At the DFT (r2SCAN) level, rhombohedral potassium zirconium sulfide KZrS2 in R-3m shows a calculated band gap of 0.0 eV.
At the r2SCAN+U level, Ni2CrOsO6 in R3 shows a calculated band gap of 0.9 eV.
At the r2SCAN0 level, monoclinic AlPO4 in Cc shows a calculated band gap of 8.6 eV. Measurements on AlPO4 (phase not stated) find an optical gap of 8.1 eV.
According to DD-RSH-CAM with spin-orbit coupling, rhombohedral BiSiS3 in R-3 has a calculated band gap of 1.4 eV.
At the DFT-PBE level, TmPdSn in Pnma (remark: 4f levels left out) shows a calculated band gap of 0.0 eV.
At the hybrid DFT (HSE06) level, monoclinic La4O4Te3Br4 in P2 shows a calculated band gap of 2.2 eV.
According to hybrid DFT (HSE06), tetragonal PTeO4F in P4/n has a calculated band gap of 5.8 eV.
According to DFT (r2SCAN), tetragonal rubidium potassium sodium phosphide RbKNa4P2 in P4/mmm has a calculated band gap of 1.6 eV.